First-principles data

crystal, symmetry, system, method, remark, result
"Ru(0001), with a quarter layer of O in hcp hollows (2×2)", -, "band of the C-C stretch of CH bonded to two C and Ru (mixed with the bend of CH bonded to two C and Ru; skeletal bend at Ru bonded to two C and 9 Ru; the 4th highest in wavenumber of 4 such; one mode per cell) at the reacting site after the step RuCp2 → Ru(C5H5)* + C5H5*, lateral cell size 1.0 nm²", r2SCAN+rVV10, the product may have lower forms, mean length of the stretching bonds 1.458 Å; Cartesian force constant between the bond's two atoms (along the bond) 22.7 eV/Å²; share of the named motion in the band 54 %
zincblende SiGe, -, "substitutional Fe impurity at the Si site, an ordered alloy, charge 0, spin 2, about C3v symmetry, nucleus: Ge with 3 Si at 2.39 to 2.40 Å and 1 Fe at 2.47 Å, 2.47 Å from the atom with the most spin", DD-PBE0 on HSE06 geometries, -, net spin on the atom (in its Voronoi cell) -0.024 electrons
"Pt diffusion along the coincident-site Cu(111)/TaN(0001) heterointerface (N-terminated, WC-type TaN)", -, "4:3 supercell match, relative rotation 30°, with the strain (-0.6% and -0.6%) applied to TaN", DFT (PBEsol), the same calculation in r2SCAN missed its lab check; an idealized interface, segregation energy from its most stable site in bulk Cu (negative if bound) -0.02 eV
InP, F-43m, "Bi on P's site at the P core of the 30° Shockley partial, Burgers vector 1/6⟨112⟩, line along ⟨110⟩, glide plane (111), core structure: glide set, with its core atoms paired along the line, one defect per 16.7 Å of line", HSE06 on r2SCAN geometries, the same calculation in r2SCAN missed its lab check in Si, "binding energy to the dislocation (positive if they attract, charge 0) 0.36 eV"
Rh2Si, Pnma, "Co2Si-type phase, cell edges b < a < c, stretched along [100] with zero transverse and shear stresses", r2SCAN meta-GGA, this method missed its lab check, ideal tensile strength (first peak of the true stress) 11.8 GPa; ratio of the ideal strength to the Young's modulus 0.126
bilayer of GaSe-type Ga2SeTe (Se-Ga-Ga-Te from the bottom) sliding from AbbA BccB to AbbA CaaC stacking, -, "stacking sequence read from the bottom up, capital letters denote anions", r2SCAN+rVV10, not checked against measurements, magnitude of the electrostatic potential step across a lone GaSe-type Ga2SeTe layer on this lattice 0.357 V; change in the electrostatic potential step (vacuum above minus below) 46.3 mV; switchable 2D polarization (half the magnitude of the change in the vertical dipole per area) 0.205 pC/m; interlayer binding energy (in AbbA BccB stacking) 14.99 meV/Å²; sliding barrier (out of AbbA BccB stacking) 17.99 meV per unit cell; sliding barrier per area (out of AbbA BccB stacking) 1.356 meV/Å²
amorphous InGaZnO4 cooled from the melt at 270 K/ps, -, "O atom (bonded to 2 In, 1 Ga and 1 Zn; to 1 In and 3 Zn without the defect; 2.76 Å from the defect) at an O vacancy with one H 3.5 Å away (charge -1; as H on metal; the missing O was bonded to 1 In and 3 Zn; the metals nearest to the vacant site are In at 1.6 Å, In at 1.8 Å, Zn at 2.0 Å, Zn at 3.6 Å and In at 3.9 Å)", r2SCAN meta-GGA, "such values missed their lab check; a learned potential made the glass; metals trap two of the electrons, and in HSE06 such forms are almost never as stable as charge +1; includes a lasting rearrangement of the glass", quadrupole coupling C_Q of ¹⁷O 3.11 MHz; field-gradient asymmetry η 0.29
amorphous In-Ga-Zn oxide (In:Ga:Zn = 2:1:2), -, "O atom (bonded to 1 In and 2 Zn at 1.92 to 2.05 Å), defect-free, quenched sample 7", HSE06 on r2SCAN geometries, such values missed their lab check; a learned potential made the glass, quadrupole coupling C_Q of ¹⁷O 5.29 MHz
hydroxylated m-HfO2(-111) (2.3 terminal OH and 2.3 μ-OH per nm²), -, "band of the scissor of CH2 bonded to Al and C (2 modes per cell) at the reacting site after the step O-H* + AlEt3 → O-AlEt2* + C2H6, lateral cell size 1.3 nm²", r2SCAN+rVV10, such values missed their lab check in r2SCAN+rVV10; the product may have lower forms, harmonic wavenumber (intensity-weighted mean) 1434 cm-1; harmonic wavenumber with D in place of H 1048 cm-1
gaseous SiH2(NiPr2), -, name: (diisopropylamido)dihydridosilicon, G0W0@ωB97X-D3(BJ)//ωB97X-D3(BJ), not checked against measurements, "binding energy of occupied level 19 (counted from the highest, with levels of like energy grouped) 20.1 eV; binding energy of occupied level 20 (counted from the highest, with levels of like energy grouped) 22.5 eV; binding energy of occupied level 21 (counted from the highest, with levels of like energy grouped) 23.5 eV; binding energy of occupied level 22 (counted from the highest, with levels of like energy grouped) 25.1 eV; binding energy of occupied level 23 (counted from the highest, with levels of like energy grouped) 27.9 eV"
"AlN:C (P6_3mc, N_C = 6.7×10²⁰ cm⁻³, substitutional on 1.39% of the Al sublattice)", -, "periodic neutral dopants, r2SCAN lattice of the undoped material, dopant site symmetry m, SOC not included", r2SCAN meta-GGA, "not checked against measurements; another form is close in energy, and other methods may prefer it", calculated mean energy of the lowest majority-spin impurity band in the gap (above the valence band edge) 0.90 eV; calculated bottom of the lowest majority-spin impurity band in the gap (above the valence band edge) 0.89 eV; calculated top of the lowest majority-spin impurity band in the gap (above the valence band edge) 0.92 eV; filling of the lowest majority-spin impurity band in the gap 100 %; share on C of the lowest majority-spin impurity band in the gap 1 %; share on C's neighbors of the lowest majority-spin impurity band in the gap 67 %
amorphous In-Ga-Zn oxide (In:Ga:Zn = 2:1:3), -, "O atom (bonded to 2 In and 2 Zn; 2.80 Å from the defect) at an O vacancy (charge 0; the missing O was bonded to 2 In, 1 Ga and 1 Zn; nearest metals In at 2.3 Å, In at 2.4 Å, Zn at 2.5 Å, Ga at 3.0 Å and Zn at 3.2 Å)", r2SCAN meta-GGA, not checked against measurements; a learned potential made the glass; with the core hole its sign may differ, initial-state O 1s binding-energy shift (relative to its element's mean in the defect-free film) 0.49 eV; initial-state O 1s binding-energy shift (relative to the same atom without the defect) 0.34 eV
amorphous gallium zinc oxide (5:1 Ga:Zn) with one O replaced by N, -, "at an O site with original Ga–O bond lengths of 1.84, 1.88 and 1.90 Å", r2SCAN meta-GGA, "a learned potential made the glass; not checked against measurements, and a related check on crystals missed; a single hole may be bound too weakly; one site in one model", effective correlation energy U 0.74 eV
"initially bare anatase TiO2(001), after adsorbing 7.0 HCl per nm²", -, "removal of one surface atom as H2O(g), 1.28 nm² cell", rev-vdW-DF2//r2SCAN+rVV10, "not checked against measurements; a rebuilt layer, which a real surface needn't reach; an upper bound; the starting surface has a lower form", "removal energy (at the easiest site found, with any ligands taken from the surface) 1.01 eV"
zinc-blende ZnS, F-43m, "Cr on Zn's site, with the pure elements as reservoirs", HSE06 hybrid DFT, a hybrid suits this metal reservoir poorly; not checked against measurements, formation energy with Fermi level in mid gap 0.67 eV; most stable charge with Fermi level in mid gap 0.00 e; formation energy with Fermi level at valence band top (charge +1) -0.22 eV; formation energy with Fermi level at valence band top (charge 0) 0.67 eV; formation energy with Fermi level at valence band top (charge -1) 3.35 eV
zinc-blende CdTe, F-43m, "In on Cd's site next to P on Te's site, charge 0, C3v symmetry, local vibrational mode: the 2nd highest of 2, 2-fold degenerate", RPBE at r2SCAN's lattice, -, "harmonic wavenumber (64-site cell, one k-point) 290 cm-1"
bare W(110), -, "C atom (bonded to 2 H and 2 C; C-C 1.52 Å) of intact adsorbed BuSH, coverage 0.88 per nm²", r2SCAN+rVV10, "at best metastable, as a reacted form is lower", bond length C-H 1.10 Å; height above the adsorbate-free surface's top heavy atom 4.1 Å
SiH2Cl2 adsorbed on Si-terminated IrSi(011) (axes b < a < c) precovered with 4.4 PF3 per nm², -, simulation cell of 1.57 nm² in the surface plane, rev-vdW-DF2, this method missed its lab check on clean surfaces, adsorption energy (negative if bound) -0.31 eV
Ge4SeS3, P-1, "substitutional As impurity at the Ge site, ordered alloy, host site 2i (neighbors: 2 × S, 1 × Se, ⟨d⟩ = 2.47 Å)", HSE06 hybrid DFT, -, "distance from the As atom to its nearest neighbour, S (charge +1) 2.28 Å; displacement of the As atom from the lattice site (charge +1) 0.20 Å; distance from the As atom to its nearest neighbour, S (charge -1) 2.31 Å; displacement of the As atom from the lattice site (charge -1) 0.82 Å"
amorphous indium gallium oxide with an atomic In:Ga ratio of 1:5, -, "O atom (neighbours Ga at 1.87 Å (which has 4 O), Ga at 1.89 Å (4 O), In at 2.11 Å (5 O); 2.23 Å from the defect) at an O vacancy (charge 0; the missing O was bonded to 3 Ga; nearest metals Ga at 1.5 Å, Ga at 1.6 Å, Ga at 2.3 Å, In at 3.1 Å and Ga at 3.4 Å), 1 eV broadening, energies calibrated against the measured ZnO peak", r2SCAN with a full core hole, not checked against measurements; a learned potential made the glass, peak cross-section of the O K-edge absorption (1st of 5 peaks) 0.95 Mb; peak cross-section of the O K-edge absorption (2nd of 5 peaks) 0.81 Mb; peak cross-section of the O K-edge absorption (3rd of 5 peaks) 1.05 Mb; peak cross-section of the O K-edge absorption (4th of 5 peaks) 0.52 Mb; peak cross-section of the O K-edge absorption (5th of 5 peaks) 0.44 Mb
amorphous In-Ga-Zn oxide (In:Ga:Zn = 1:3:2), -, O atom (of those within 4 Å) whose 1s level changes most at an O vacancy (charge 0), r2SCAN meta-GGA, such values missed their lab check; a learned potential made the glass; some sites include a lasting rearrangement of the glass, size of the quadrupole coupling C_Q of ¹⁷O (mean over 32 sites) 4.22 MHz; size of the quadrupole coupling C_Q of ¹⁷O (lowest of 32 sites) 1.58 MHz; size of the quadrupole coupling C_Q of ¹⁷O (highest of 32 sites) 6.15 MHz; scatter (1σ) of the size of the quadrupole coupling C_Q of ¹⁷O (over 32 sites) 1.30 MHz; size of the quadrupole coupling C_Q of ¹⁷O (mean over the 10 sites where it's bonded to 2 Ga and 1 Zn) 4.94 MHz; size of the quadrupole coupling C_Q of ¹⁷O (mean over the 5 sites where it's bonded to 1 Ga and 3 Zn) 3.35 MHz
bare Ge(100) slab with p(2×2) dimer buckling, -, "surface Ge atom (bonded to 3 Ge, and to C of the adsorbate; 0.5 Å below the adsorbate-free surface's top heavy atom) beside intact adsorbed hexafluoroacetylacetone (enol), at a coverage of 0.78/nm²", r2SCAN on r2SCAN+rVV10 geometries, -, "Bader charge of Ge (ground state) 0.30 e; Bader charge of Ge (with the core hole, counting its charge) -0.02 e"
ZnTe, F-43m, "substitutional Sb impurity at the Zn site, overall spin moment 1 μB when the defect charge is 0, 0 μB when it is -1", DD-r2SCAN, "one vibration describes it poorly; other motions may carry the capture; such barriers missed their lab check, and real ones can be far lower", Marcus capture barrier (electron capture at charge 0) 0.01 eV; Marcus capture barrier (hole capture at charge -1) 0.50 eV
TaB2, P6/mmm, Fe at an interstitial site, optB86b-vdW on r2SCAN geometries, not checked against measurements; it pushes an atom of B off its site, solution energy (against bulk Fe) 4.25 eV